optPBE-vdW gives the TiAg2Cu3Al4 (010) surface (space group Cm, No. 8) (film 8.3 angstroms in thickness) (remark: doubtful: it includes the strain energy of another functional's geometry) a surface energy of 1.04 J/m².

vdW-DF2 gives the Mg4Sn3 (001) surface (space group Immm, No. 71) (film 11.3 angstroms in thickness) a work function of 3.66 eV.

PET-OMat-S (machine-learned potential) gives platinum-site rhodium in PtSSe (space group R-3m, No. 166) (site fraction 1/8) (remark: doubtful: it includes the strain energy of another functional's geometry) a substitution energy of 0.02 eV.

r2SCAN meta-GGA predicts that S substituting for Te in La2PTe (space group R-3m) (1 in 7) has a density of states within about 0.4 eV of the Fermi level of 0.412 states/eV per atom.